Formula, Symmetry, System, Functional, Remark, Result, observed
tetragonal ordered MgIn0.8Ga0.2, P4/mmm, -, r²SCAN, -, unit-cell parameter a 3.176 Å; c-axis lattice parameter 21.66 Å, -
tetragonal InGa4P3As2, I-4m2, "neutral interstitial P, 30-atom simulation cell", HSE06, -, computed largest gap near EF 0.848 eV; computed ε(lowest unoccupied) − ε(highest occupied) 0.000 eV, -
tetragonal La2RuIrP2O2, P-4m2, "neutral P vacancy defect, 32-atom simulation cell", r²SCAN, -, mean outward relaxation of the nearest neighbours around the defect 0.046 Å; maximum atomic displacement in the host lattice 0.064 Å, -
tetragonal Ti2VFe, P4/mmm, -, r²SCAN, -, ΔHf -0.05 eV per atom, -
tetragonal Au4Cu5, I4/mmm, "substitutional Pt on the Cu site (next to 6 Au and 6 Cu), on 1 of 15 sublattice sites", LDA, -, "near-Fermi-level density of states (DOS, window half-width ≈ 0.4 eV) 0.284 states/eV per atom", -
tetragonal RuAl2, I4/mmm, "substitutional Si on the Ru site, on 1 of 9 sublattice sites", SOGGA, -, computed ε(lowest unoccupied) − ε(highest occupied) 0.000 eV, -
tetragonal BaGa3Si, I4mm, -, r²SCAN, -, unit-cell parameter a 4.644 Å; c-axis lattice parameter 10.15 Å, -
Sn5SSe4, I4/mmm, "(110) surface, 11.8 Å film", MS1, -, E_vac − E_VBM 4.14 eV, -
tetragonal VMoN(100) surface, P4/nmm, 7.2 Å thin film, r²SCAN, doubtful, "near-Fermi-level density of states (DOS, window half-width ≈ 0.2 eV) 0.588 states/eV per atom; spin polarisation in the vicinity of the Fermi level 16.04 %; maximum spin magnetic moment on a single atom 1.556 Bohr magnetons", -
hexagonal Ni3In, -, -, PBEsol, -, "near-Fermi-level density of states (DOS, window half-width ≈ 0.4 eV) 1.164 states/eV per atom; spin polarisation in the vicinity of the Fermi level -19.56 %; maximum spin magnetic moment on a single atom 0.180 Bohr magnetons", -
beta-bismuth orthoniobate, -, "substitutional Be on the Bi site (6-fold site), on 1 of 4 sublattice sites", LDA, doubtful: it includes the strain energy of another functional's geometry, substitution energy -0.24 eV, -
Ca4Mg3CoS8, Fmm2, -, PET-OMat-S (machine-learned potential), -, ΔHf -1.47 eV per atom, -
monoclinic MnZn2O3, Cc, "substitutional Se on the O site (site 1 of 3), on 1 of 18 sublattice sites", HLE16, -, total spin moment per cell 0.000 Bohr magnetons; maximum spin magnetic moment on a single atom 4.604 Bohr magnetons, -
orthorhombic Cr3CAs, Cmcm, -, HSE06, not the ground state, "near-Fermi-level density of states (DOS, window half-width ≈ 0.4 eV) 0.358 states/eV per atom; spin polarisation in the vicinity of the Fermi level -10.39 %; maximum spin magnetic moment on a single atom 2.170 Bohr magnetons", -
Ti6CSb2, Fm-3m, "(101) surface, 19.1 Å film", HSE06, -, workfunction 4.06 eV, -
tetragonal Rb2ZrCl4Br2, I4/m, -, r²SCAN, doubtful, CBM effective mass 2.10 m_e, -
MnFe2Co3, P4/mmm, -, r²SCAN, -, "near-Fermi-level density of states (DOS, window half-width ≈ 0.2 eV) 0.185 states/eV per atom; spin polarisation in the vicinity of the Fermi level 56.80 %; maximum spin magnetic moment on a single atom 3.385 Bohr magnetons", -
orthorhombic Mn6Co5Ni(001) surface, Immm, 6.0 Å thin film, HISS, -, net spin moment 2.80 μB/atom, -
RuSn4, Ccce, "(110) surface, 11.0 Å film", MS0, -, workfunction 4.31 eV, -
tetragonal GaAl2N3, I-4m2, "neutral Ga antisite on the N site (next to 2 Al and 2 Ga), 54-atom simulation cell", r²SCAN, -, mean outward relaxation of the nearest neighbours around the defect 0.290 Å; maximum atomic displacement in the host lattice 0.300 Å, -
tetragonal perovskite strontium hafnium oxide, -, "substitutional Pt on the Hf site, doped with 12.5% platinum", evGW0@r2SCAN, -, computed largest gap near EF 4.642 eV; computed ε(lowest unoccupied) − ε(highest occupied) 4.642 eV, "undoped SrHfO3 (cubic perovskite, Pm-3m): band gap = 6.1 eV"
tetragonal SrScP(100) surface, P4/nmm, 10.4 Å thin film, HSE03, doubtful: it includes the strain energy of another functional's geometry, surface energy σ 0.78 J m⁻², -
tetragonal Rh2Ni2AsP, P4mm, "neutral As vacancy defect, 24-atom simulation cell", PBEsol, -, mean outward relaxation of the nearest neighbours around the defect -0.027 Å; maximum atomic displacement in the host lattice 0.048 Å, -
monoclinic Co4Al2SiGe3, Cm, -, r²SCAN, -, volume per atom 12.9 A^3/atom, -